Calculated properties

LaRhGeO (#129) by DFT-r2SCAN → imaginary part of the interband dielectric function at 3 eV 8.2, imaginary part of the interband dielectric function at 5 eV 5.1
Ag3HfF8 (#221) by DFT-r2SCAN → local magnetic moment on Ag 0.25 Bohr magnetons, local magnetic moment on F 0.03 Bohr magnetons
Nb4Co5As5 (#82) by DFT-HSE06 → computed smallest direct gap 1.89 eV, computed band gap with SOC 1.76 eV
KRhPu2S4 (Cmcm) by DFT-r2SCAN → V_zz at the K nucleus -0.71 ×10²¹ V/m², quadrupole asymmetry parameter for potassium 0.01, K NQCC (absolute value) 1.03 MHz, K NQR frequency ν_NQR (highest line) 0.517 MHz, V_zz at the Rh nucleus -7.27 ×10²¹ V/m², quadrupole asymmetry parameter for rhodium 0.85